We ran r²SCAN+rVV10 with HSE06 band edges on the MgTi2O5(110)/SrCO3(101) heterointerface and found that its valence band offset E_v(MgTi2O5) − E_v(SrCO3) is -0.69 eV and its conduction band offset E_c(MgTi2O5) − E_c(SrCO3) is -2.64 eV.
When Fm-3m ZrO2(111) on P-3m1 La2O2S(0001) is calculated with r²SCAN+rVV10, the work of separation is 0.95 J m⁻², the shortest film–substrate distance is 2.06 Å and the interface dipole Δ is 1.13 eV.